Computed values

Crystal  System  Theory  Remark  Lower limit of log10 of the uptake rate on Mo(110) over that on SiO2 (150 °C)  Lower limit of log10 of the uptake rate on Mo(110) over that on SiO2 (250 °C)  Lower limit of log10 of the uptake rate on Mo(110) over that on SiO2 (350 °C)  Upper limit of log10 of the uptake rate on Mo(110) over that on SiO2 (150 °C)  Upper limit of log10 of the uptake rate on Mo(110) over that on SiO2 (250 °C)  Upper limit of log10 of the uptake rate on Mo(110) over that on SiO2 (350 °C)
bare Mo(110) versus amorphous SiO2 with 4.1 OH per nm²  initial uptake of (diisopropylamino)silane after the inhibitor aniline (100 Pa; a full layer wherever it stays), precursor at 10 Pa  transition-state theory on optB88-vdW//r²SCAN+rVV10 (no better than guessing on published processes)  r2SCAN+rVV10 missed its lab check on sticking probabilities; first steps on ideal surfaces, not a film's selectivity; one patch of a glass that a learned potential made; the limits are for a further step that takes 1 s or no time; the reference surface relaxed to a lower form; the slab has a lower form; this approach missed its lab check on selectivity; uptake on Mo(110) is rough  -19.3  -16.7  -14.8  -15.3  -13.5  -12.1